With r2SCAN-D4//ωB97X-D3(BJ), we obtain for the gas-phase ligand exchange Nb(CH3O)5 + Si2H6 → NbH(CH3O)4 + CH3OSiH2SiH3 (remark: not checked against measurements; the saddle lies below the separated products) a Δ‡H at 298 K (singlet PES, referenced to separated reactants) of 24.9 kJ/mol.
With r2SCAN-D4//PBE0-D3(BJ), we obtain for the gas-phase reaction InH2(NEtMe) → InH3 + MeN=CHMe (remark: not checked against measurements) an enthalpy of activation at 298 K (one step) of 114.0 kJ/mol.
Calculations on the gas-phase reaction H2O + SiH(OSiH3)3 → H2 + Si(OH)(OSiH3)3 (second reactant: a molecular model of a hydride; surface modeled: silica) with r2SCAN-D4//ωB97X-D3(BJ) (remark: not checked against measurements) yield a Δ‡H at 298 K (singlet PES, referenced to separated reactants) of 117.5 kJ/mol.
Calculations on the gas-phase reaction Al(CH3CH(CH3)O)(CH3)2 + cyclo[OSiH2OSiH2OSiH2OSiH2] → Al(OSiH2OSiH2OSiH2OSiH2CH3)(CH3CH(CH3)O)(CH3) (second reactant: a molecular model of a siloxane ring of four Si; surface modeled: silica) with PW6B95-D3(BJ)//ωB97X-D3(BJ) (remark: not checked against measurements) yield a Δ‡H at 298 K (singlet PES, referenced to separated reactants) of 4.5 kJ/mol.
Calculations on the gas-phase reaction Te(NEt2)2 → Te(NHEt)(NEt2) + C2H4 with CCSD(T)//PBE0-D3(BJ) (remark: not checked against measurements) yield an enthalpy of activation at 298 K (one step) of 256.6 kJ/mol.
Calculations on the gas-phase reaction SiHMe3 + HF → SiHMe2F + CH4 with ωB97M-V//PBE0-D3(BJ) (remark: not checked against measurements; the barrier from the reactants' complex may be much higher) yield a Δ‡H (one step, 298 K, from separated reactants) of 143.7 kJ/mol, a ΔG‡ (298 K, 1 bar), one step, relative to separated reactants of 184 kJ/mol, a ΔG‡ (500 K, 1 bar), one step, relative to separated reactants of 213 kJ/mol and a ΔG‡ (700 K, 1 bar), one step, relative to separated reactants of 241 kJ/mol.
With CCSD(T)//PBE0-D3(BJ), we obtain for the gas-phase reaction AsH2(vinyl) → AsH3 + C2H2 (remark: not checked against measurements) an enthalpy of activation at 298 K (one step) of 366.9 kJ/mol.
With PBE0-D3(BJ), we obtain for the gas-phase reaction Ti(NHEt)(NMe2)3 → Ti(NH2)(NMe2)3 + C2H4 (remark: not checked against measurements) an enthalpy of activation at 298 K (one step) of 263.0 kJ/mol and a STS − S_reactants at 298 K and 1 bar, single step of -9 J/(mol K).
With r2SCAN-D4//ωB97X-D3(BJ), we obtain for the gas-phase abstraction Cu(iPr-amd) + H → Cu(CH3CH(CH3)NC(CH3)NC(CH3)CH3) + H2 (iPr-amd: N,N'-diisopropylacetamidinate) (remark: the same calculation in ωB97M-V missed its lab check on activation energies; the saddle lies below the separated products) a ΔH‡ (298 K, doublet path, vs. separated reactants) of -138.8 kJ/mol.
Calculations on the gas-phase reaction HN(CH3)2 + SiH(NH2)3 → H2 + Si(NH2)3(N(CH3)2) (second reactant: a molecular model of a hydride on nitride; surface modeled: silicon nitride) with CCSD(T)//ωB97X-D3(BJ) (remark: not checked against measurements) yield a Δ‡H at 298 K (singlet PES, referenced to separated reactants) of 111.5 kJ/mol.
Calculations on the reaction of SiCl(CH3)3 with HI to form SiI(CH3)3 and HCl in the gas phase with ωB97M-V//ωB97X-D3(BJ) (remark: this method missed its lab check on activation energies) yield a Δ‡H at 298 K (singlet PES, referenced to separated reactants) of 154.2 kJ/mol.
Calculations on the gas-phase reaction CoF2 + H2 → CoHF + HF with ωB97M(2)//PBE0-D3(BJ) (remark: not checked against measurements; the saddle lies below the separated products; oxidative addition wasn't searched) yield a Δ‡H (one step, 298 K, from separated reactants) of 97.6 kJ/mol.
With PW6B95-D3(BJ)//ωB97X-D3(BJ), we obtain for the gas-phase reaction Hf(CH3)2Cp2 + Si(OH)(OSiH3)3 → Hf(OSi(OSiH3)3)(CH3)2Cp + CpH (second reactant: a molecular model of a lone silanol; surface modeled: silica) (remark: not checked against measurements; part of the path wasn't followed, so the barrier may be higher) a Δ‡H at 298 K (singlet PES, referenced to separated reactants) of 54.8 kJ/mol.
With PW6B95-D3(BJ)//ωB97X-D3(BJ), we obtain for the gas-phase reaction RuO4 + Si(OH)(OSiH3)3 → RuO3(OSi(OSiH3)3)(OH) (second reactant: a molecular model of a lone silanol; surface modeled: silica) (remark: not checked against measurements) a Δ‡H at 298 K (singlet PES, referenced to separated reactants) of 113.0 kJ/mol.
Calculations on the gas-phase reaction BiH2(OEt) → BiH3 + MeCHO with CCSD(T)//PBE0-D3(BJ) (remark: not checked against measurements) yield an enthalpy of activation at 298 K (one step) of 205.8 kJ/mol.
With ωB97M-V//PBE0-D3(BJ), we obtain for the gas-phase reaction Si2H6 + H2O → SiH2(SiH3)(OH) + H2 (remark: not checked against measurements; the barrier from the reactants' complex may be much higher) a Δ‡H (one step, 298 K, from separated reactants) of 149.6 kJ/mol, a ΔG‡ (298 K, 1 bar), one step, relative to separated reactants of 188 kJ/mol, a ΔG‡ (500 K, 1 bar), one step, relative to separated reactants of 216 kJ/mol and a ΔG‡ (700 K, 1 bar), one step, relative to separated reactants of 243 kJ/mol.
Calculations on the gas-phase reaction Nb(NtBu)H(NEt2)2 → Nb(NtBu)(NEt2) + HNEt2 with ωB97M(2)//PBE0-D3(BJ) (remark: not checked against measurements; the saddle lies below the separated products; the products need a change of spin) yield an enthalpy of activation at 298 K (one step) of 214.3 kJ/mol.
Calculations on the gas-phase reaction RuCp(dmpd) + H2 → Ru(dmpd)H + CpH (dmpd: 2,4-dimethylpentadienyl) with PBE0-D3(BJ) (remark: not checked against measurements; the saddle lies below the separated products; oxidative addition wasn't searched) yield a Δ‡H (one step, 298 K, from separated reactants) of 176.5 kJ/mol and a ΔS^‡ of the elementary step at 298 K and 1 bar, vs. separated reactants of -118 J/(mol K).
Calculations on the gas-phase reaction Zn(iPr-amd)(C2H5) → ZnH(iPr-amd) + C2H4 (iPr-amd: N,N'-diisopropylacetamidinate) with optB88-vdW//PBE0-D3(BJ) (remark: the same calculation in ωB97M-V missed its lab check on main-group barriers) yield an activation enthalpy at 298 K (one step) of 176.3 kJ/mol.
With ωB97M-V//ωB97X-D3(BJ), we obtain for the gas-phase oxidative addition of CH3OH to Pt(CH3)2 to form PtH(CH3O)(CH3)2 (remark: this method missed its lab check on activation energies) a Δ‡H at 298 K (singlet PES, referenced to separated reactants) of 71.0 kJ/mol.
Calculations on the gas-phase oxidative addition CuCl + H2 → CuH2Cl with ωB97M-V//ωB97X-D3(BJ) (remark: this method missed its lab check on activation energies) yield a transition-state enthalpy relative to the separated reactants at 298 K for the triplet pathway of 334.2 kJ/mol.
With ωB97M-V//ωB97X-D3(BJ), we obtain for the gas-phase reaction WF6 + cyclo[OSiH2OSiH2OSiH2OSiH2] → W(OSiH2OSiH2OSiH2OSiH2F)F5 (second reactant: a molecular model of a siloxane ring of four Si; surface modeled: silica) (remark: not checked against measurements; part of the path wasn't followed, so the barrier may be higher) a Δ‡H at 298 K (singlet PES, referenced to separated reactants) of 69.9 kJ/mol.
With r2SCAN-D4//ωB97X-D3(BJ), we obtain for the gas-phase reaction HfCl4 + Si(NH2)4 → Hf(NHSi(NH2)3)Cl3 + HCl (second reactant: a molecular model of an amino group; surface modeled: silicon nitride) (remark: not checked against measurements; the saddle lies below the separated products; another of the model's groups binds in the highest saddle, which may lie too low) a Δ‡H at 298 K (singlet PES, referenced to separated reactants) of -16.1 kJ/mol.
Calculations on the gas-phase reaction HfCpCl3 + SiH3NHSiH3 → Hf(N(SiH3)2)Cl3 + CpH (second reactant: a molecular model of an imide bridge; surface modeled: silicon nitride) with PW6B95-D3(BJ)//ωB97X-D3(BJ) (remark: not checked against measurements; another of the model's groups binds in the highest saddle, which may lie too low) yield a Δ‡H at 298 K (singlet PES, referenced to separated reactants) of 114.0 kJ/mol.
Calculations on the gas-phase ligand-exchange reaction MoO2Br2 + Al(CH3)3 → MoO2(CH3)Br + Al(CH3)2Br with r2SCAN-D4//ωB97X-D3(BJ) (remark: not checked against measurements; the saddle lies below the separated products) yield a Δ‡H at 298 K (singlet PES, referenced to separated reactants) of -45.8 kJ/mol.
Calculations on the reaction of Al(CH3)2Cl with HCl to form Al(CH3)Cl2 and CH4 in the gas phase with CCSD(T)//ωB97X-D3(BJ) (remark: the same calculation in ωB97M-V missed its lab check on activation energies) yield a Δ‡H at 298 K (singlet PES, referenced to separated reactants) of 11.6 kJ/mol.
Calculations on the gas-phase reaction SiH2I2 → SiHI + HI with ωB97M-V//PBE0-D3(BJ) (remark: this method missed its lab check on main-group barriers; the saddle lies below the separated products) yield an activation enthalpy at 298 K (one step) of 238.7 kJ/mol.
With ωB97M-V//PBE0-D3(BJ), we obtain for the gas-phase reaction InMe2(NEt2) → InHMe2 + EtN=CHMe (remark: not checked against measurements) an enthalpy of activation at 298 K (one step) of 121.9 kJ/mol, a single-step barrier height in Gibbs free energy at 298 K and 1 bar of 126 kJ/mol, a single-step barrier height in Gibbs free energy at 500 K and 1 bar of 127 kJ/mol and a single-step barrier height in Gibbs free energy at 700 K and 1 bar of 126 kJ/mol.
With ωB97M-V//PBE0-D3(BJ), we obtain for the gas-phase reaction MnCp2 + HF → MnCpF + CpH (remark: not checked against measurements; a ground state's spin is unsure; the reactants first form a complex; the barrier from the reactants' complex may be much higher) a Δ‡H (one step, 298 K, from separated reactants) of -4.7 kJ/mol, a ΔG‡ (298 K, 1 bar), one step, relative to separated reactants of 41 kJ/mol, a ΔG‡ (500 K, 1 bar), one step, relative to separated reactants of 72 kJ/mol and a ΔG‡ (700 K, 1 bar), one step, relative to separated reactants of 104 kJ/mol.
With ωB97M-V//PBE0-D3(BJ), we obtain for the gas-phase reaction NiF2 + SiH4 → NiHF + SiH3F (remark: not checked against measurements; oxidative addition wasn't searched) a Δ‡H (one step, 298 K, from separated reactants) of 0.6 kJ/mol, a ΔG‡ (298 K, 1 bar), one step, relative to separated reactants of 35 kJ/mol, a ΔG‡ (500 K, 1 bar), one step, relative to separated reactants of 59 kJ/mol and a ΔG‡ (700 K, 1 bar), one step, relative to separated reactants of 83 kJ/mol.
Calculations on the gas-phase reaction Ru(tmm)(CO)2 + SiH3NHSiH3 → RuH(N(SiH3)2)(tmm)(CO)2 (second reactant: a molecular model of an imide bridge; surface modeled: silicon nitride; tmm: trimethylenemethane) with r2SCAN-D4//ωB97X-D3(BJ) (remark: not checked against measurements) yield a transition-state enthalpy relative to the separated reactants at 298 K for the triplet pathway of 185.3 kJ/mol.
With PBE0-D3(BJ)//ωB97X-D3(BJ), we obtain for the gas-phase reaction Si(CH3)3(N(CH3)2) + Si(OCH3)(OSiH3)3 → Si(CH3)3(OSi(OSiH3)3) + N(CH3)3 (second reactant: a molecular model of a methoxy group; surface modeled: silica) (remark: not checked against measurements) a Δ‡H at 298 K (singlet PES, referenced to separated reactants) of 257.3 kJ/mol.